{"compound": "gaseous Sc(iPr)Cl2", "system": "name: dichloro(isopropyl)scandium", "method": "binary-encounter-Bethe (BEB) theory on G0W0 levels//ωB97X-D3(BJ)", "remark": "not checked against measurements", "maximum of the total ionization cross section σ_ion(E) for electron collisions [Å²]": 19.6, "electron kinetic energy at the ionisation cross-section peak (E_peak) [eV]": 70}
{"compound": "amorphous oxide of Ga and Zn in the atomic ratio 2:1", "system": "O atom (bonded to 3 Ga; 3.67 Å from the defect) at interstitial H (charge -1; as H on metal; nearest metals Ga at 1.6 Å, Zn at 1.8 Å, Ga at 3.0 Å, Ga at 3.1 Å and Ga at 3.2 Å)", "method": "LAK on r2SCAN geometries", "remark": "such values missed their lab check; a learned potential made the glass; usually not the lowest form at this charge; includes a lasting rearrangement of the glass", "¹⁷O quadrupolar coupling constant C_Q [MHz]": 5.86}